Simulation summary

- low-density amorphous structure of InGaZnO4 at 4.75 grams per cubic centimetre, O atom (bonded to 1 In and 2 Zn; 3.10 Å from the defect) at interstitial H (charge +1; as a hydroxyl; nearest metals In at 2.6 Å, In at 2.7 Å, Zn at 3.0 Å, Zn at 3.6 Å and Zn at 3.8 Å): r2SCAN (remark: not checked against measurements; a learned potential made the glass; without the cell's charged background, about 0.2 eV higher per unit of positive charge; with the core hole its sign may differ) initial-state O 1s core-level binding energy shift relative to the O average in the defect-free film -0.46 eV, O 1s binding energy shift without final-state effects, relative to the same atom in the absence of the defect 0.13 eV